| Compound | Space group | System | Functional | Result |
|---|---|---|---|---|
| trigonal ordered Sr0.5Ca0.5CuSb | P-3m1, No. 164 | Mössbauer hyperfine parameters of 121Sb | r2SCAN | chemical isomer shift of antimony with respect to InSb 2.04 mm/s; e²qQ for Sb 2.44 mm/s; V_zz(Sb) -5.55 ×10²¹ V/m²; EFG asymmetry parameter η at the Sb site 0.00 |
| orthorhombic ordered Cu3Sn0.5Si0.5 | Pmm2, No. 25 | - | r2SCAN | 400–700 nm absorption cross section per volume of a sphere in water in the small-particle limit 15 μm²/μm³; 700–1350 nm absorption cross section per volume of a sphere in water in the small-particle limit 6.8 μm²/μm³ |
| orthorhombic intermetallic Y3Ag | Immm, No. 71 | - | r2SCAN | average Bader volume of Y 23.8 Å^3; average Bader volume of Ag 37.7 Å^3 |
| monoclinic intermetallic Ca6Cu2Sn7 | C2/m, No. 12 | - | r2SCAN | Cu–Sn nearest-neighbor distance 2.63 Å; smallest tin–tin separation d_min 2.88 Å; Ca–Cu nearest-neighbor distance 3.15 Å; Ca–Sn nearest-neighbor distance 3.25 Å |
| orthorhombic intermetallic Y2AgGa3 | Fmmm, No. 69 | - | r2SCAN | unscreened Drude ħω_p 3.86 eV; lowest unscreened intraband plasma energy over electric-field directions 3.63 eV; ħω of the lowest plasmon 13.58 eV; plasmonic quality factor −ε_1/ε_2 at 633 nm 0.19; solar energy absorption of an opaque layer 45 %; T_vis of a 10 nm film 33 % |
| tetragonal platinum indium antimonide (Pt5InSb) | P4/mmm, No. 123 | - | r2SCAN | reflectivity for light of wavelength 450 nm 63 %; reflectivity for light of wavelength 550 nm 68 %; reflectivity for light of wavelength 633 nm 66 %; reflectivity for light of wavelength 650 nm 66 % |
| BiZnO3 | R3 | - | r2SCAN | shear modulus of elasticity 34.3 GPa; modulus of elasticity in tension 94.7 GPa; Poisson's coefficient ν 0.38; D_calc 8.44 g/cm^3; K 129 GPa; universal elastic anisotropy index 2.8 |
| CoTcF6 | R-3 | - | r2SCAN+U | magnetization M 0.00 μB/atom |